## Ti₅Si₂Sb₂ (space group Cmce)
r²SCAN results
ε2^inter(3 eV): 14
ε2^inter(5 eV): 11

## SrRu₄As₁₂ (space group Im3̄)
r²SCAN results
ε′(633 nm): 20
optical dielectric constant (imaginary part, 633 nm): 5.5